DFT results

MoCr₄Al (space group F-43m, no. 216) | PET-OMat-S (machine-learned potential) | shear modulus (Hill average): 91.31 GPa | Young's modulus (Hill average): 241.1 GPa | elastic constant C11: 338.1 GPa | elastic constant C12: 166.3 GPa | elastic constant C44: 95.12 GPa | Poisson's ratio (Hill average): 0.320
Fe₃PtSi₄ (space group R3, no. 146) | DFT-HSE06 | calculated band gap: 0.00 eV
La5ZnPb3 (space group P63/mcm), +1.6% biaxial strain in the (0001) plane | r2SCAN+rVV10 | density of states within about 0.4 eV of the Fermi level: 1.015 states/eV per atom | energy relative to the unstrained cell: 5.813 meV/atom | mean in-plane stress, positive in tension: 1.792 GPa
MoSi2-type Ti₂Pd, +2.25% shear strain between [100] and [001] | DFT-r2SCAN | density of states within about 0.2 eV of the Fermi level: 0.590 states/eV per atom | mean Fermi velocity: 4.497 10⁵ m/s | energy relative to the unstrained cell: 2.309 meV/atom | shear stress: 2.003 GPa
AgScInAl (space group Pmmm, no. 47) | PET-OMAD-S (machine-learned potential) | lowest optical phonon at the zone centre (negative if imaginary): 72.77 cm⁻¹
Ir₇Ga (space group Fm-3m, no. 225) | rev-vdW-DF2 (remark: doubtful) | density of states within about 0.2 eV of the Fermi level: 0.825 states/eV per atom
WTiSeS₃, nanosheet | SOGGA | density of states within about 0.2 eV of the Fermi level: 0.591 states/eV per atom
Li₂Ga₂Se₃Te (space group C2, no. 5) | PBEsol+D3(BJ) | transverse speed of sound in a polycrystal: 1.829 km/s | elastic Debye temperature: 212.9 K
Ba3Al3CdAu4 (space group Cm) | DFT-PBEsol | calculated band gap: 0.00 eV
Nb₄WMo₃ (space group I4/mmm, no. 139), I4/mmm order with 50% unlike pairs | OFR2 (remark: doubtful: it includes the strain energy of another functional's geometry) | energy relative to the P4/mmm order: 0.702 meV/atom
LuPt₅As (space group P4/mmm, no. 123) | DFT-r2SCAN | formation energy: -0.82 eV/atom
Ni₂Fe₂Co₂Pd (space group Pm, no. 6), Pm order with 46% unlike pairs | DFT-PBEsol | density of states within about 0.4 eV of the Fermi level: 1.182 states/eV per atom | spin polarisation near the Fermi level: -51.90 % | largest spin moment on one atom: 2.586 μB
BaAg₂GeSSe₃ (space group Cm, no. 8), -1.5% uniaxial strain along [100] | DFT-HSE06 | lattice constant a: 8.303 Å | lattice constant b: 10.08 Å | lattice constant c: 6.470 Å | density: 5.516 g/cm³ | mean distance to the nearest neighbour: 2.512 Å | shortest distance from Ge to its first shell of neighbours: 2.213 Å
LiAgGa₂Sn₂Se₈ (space group Imm2, no. 44), on the lattice of LiAgAl2Sn2Se8 | DFT-HSE06 | calculated band gap: 0.92 eV
Cs₂Sn₂O₅ (space group C2/m, no. 12) | DFT-r2SCAN | density: 5.355 g/cm³ | mean distance to the nearest neighbour: 2.204 Å | lattice constant a: 11.68 Å | lattice constant b: 4.009 Å | lattice constant c: 7.830 Å | β of the conventional cell: 99.48 °
Sn₃WSe₈ (space group R-3m, no. 166) | r2SCAN+rVV10 | formation energy: -0.36 eV/atom